Simulation summary

According to r²SCAN, the (100) surface of SrAu2ZnSn (I-4m2) (6.6 Å film) has a calculated band gap E_g of 0.0 eV.

According to optPBE-vdW, the (010) surface of InGaPAs (Pmm2) (10.2 Å film) (remark: doubtful: it includes the strain energy of another functional's geometry) has a surface formation energy of 0.7 J m-2.

According to EAM (force field), tetragonal Cu₄Ag(110) surface (P4/nmm, no. 129) (7.6 Å slab) has a surface formation energy of 1.2 J m-2.

According to GGA-PBEsol, tetragonal Ni₂Co₅Mn₃ (P4/mmm, no. 123) (remark: not the ground state) has a G_Hill of 127.9 GPa, an E_Hill of 324.5 GPa, a stiffness matrix element C11 of 424.4 GPa, a stiffness matrix element C12 of 62.05 GPa, a stiffness matrix element C13 of 194.5 GPa and a stiffness matrix element C33 of 363.3 GPa.

According to HSEsol, the (010) surface of CaMg3Zn (P21/m) (8.5 Å film) has a WF of 3.4 eV.

According to PET-OMAD-S+D3(BJ) (machine-learned potential), a neutral Sb vacancy (site 2 of 7) in In5Al3PSb7 (Pm) (32-atom cell, from the pure elements) has an energy of formation of 2.4 eV.

At the HSE level, monoclinic Bi₂Ir₂TeS (P2₁, no. 4) shows a ρ of 12.45 g/cm³, a ⟨d_NN⟩ of 2.578 Å, a lattice parameter along the a axis of 6.349 Å, a b-axis lattice constant of 6.356 Å, a cell length c of 6.361 Å and an angle β between the conventional lattice vectors a and c of 91.47 deg.

According to HSE, neutral V(Al) (site 4 of 4) in monoclinic Al₄InAs₂Sb₃ (Cm, no. 8) (supercell size: 30 atoms) has a calculated width of the largest electronic gap close to E_F of 1.252 eV and a calculated E_LUMO − E_HOMO of 0.000 eV.

According to r2SCAN+SOC, neutral V(N) (next to 2 Ti and 4 W) in orthorhombic W₃TiN₄ (Imm2, no. 44) (32-atom supercell, referenced to the pure elements) (remark: doubtful: it includes the strain energy of another functional's geometry) has an energy of formation of 2.2 eV.

At the r²SCAN level, Hg4Tl8TeSeO2 (C2/m) (remark: doubtful: it relaxed to a cell whose proportions differ from the given one's by over 8%) shows a V/N of 31 Å3/atom.

According to r²SCAN, Li(Ag) (next to 8 Ag and 4 Au) in tetragonal Ag₃Au₂ (I4/mmm, no. 139) (on 1 of 15 sublattice sites) has a substitutional energy of -0.7 eV.

According to r²SCAN, Zr(Hf) (site 3 of 4) in rhombohedral Cr₃Hf₄C₂N₅ (R3m, no. 160) (doped with 25% zirconium) has an electronic density of states near the Fermi level (within about 0.4 eV) of 0.324 states/eV per atom, a spin polarization around the Fermi energy of 13.46 %, a total magnetization of the cell of 6.487 Bohr magnetons and a maximum atom-resolved spin moment of 2.431 Bohr magnetons.